First-principles data

The reaction SiH2(NEt2)2 → SiH2(NEt2)* + NEt2* (dissociative adsorption) on clean, OH-free siloxane surface of α-quartz SiO2(0001) (1.44 nm² cell) was studied in HSE06-D3(BJ)//r2SCAN+rVV10 (remark: r2SCAN+rVV10 missed its lab check on barriers; another bond may react more easily; may be largely strain; the saddle may be that of another motion), where its reverse barrier equals 0.02 eV.